compound & case & theory & remark & thermodynamic charge-state transition energy (+2/0) measured from the valence band top of amorphous ZrO$_2$ [eV] & depth of the (+2/0) defect level below the conduction band edge of amorphous ZrO$_2$ [eV] & thermodynamic charge-state transition energy (+2/0) measured from the valence band top of amorphous Al$_2$O$_3$ [eV] & depth of the (+2/0) defect level below the conduction band edge of amorphous Al$_2$O$_3$ [eV] \\
\hline
O vacancy in the vicinity of the a-Al$_2$O$_3$/a-ZrO$_2$ interface & 2.0 Å into the amorphous Al2O3 from interface 2, at a site bonded to 3 Al + 1 Zr & HSE & one site in one model; includes a wider rearrangement of the stack; not converged with the cell's size; a lower structure may be missing; this method missed its lab check & 3.98 & 1.09 & 3.64 & 1.79 \\